Compound & Case & Method & Remark & Hf 4f XPS binding energy difference (solid vs. Fermi level minus gas-phase HfF4 vs. vacuum level) [eV] \\
\hline
MIM structure with a monoclinic HfO2(010) dielectric, TiN(001) electrodes and 7.5 × 10¹⁴ cm⁻² of excess O & Hf atom (bonded to 5 O at 1.99 to 2.13 Å; 2.1 Å from the defect's centre; 3.1 Å into the monoclinic HfO2(010) from the electrode's outer plane) at an O vacancy (1.6 Å into the monoclinic HfO2(010) from the electrode's outer plane) in a stack & LAK ΔSCF on r2SCAN geometries & atoms' shifts narrowly missed their lab check; one small model of the interface; a lower structure may be missing; a final state screened by an electron from the metal, up to 1 eV under the poorly screened one; the oxide's binding energies are probably too high & -8.54 \\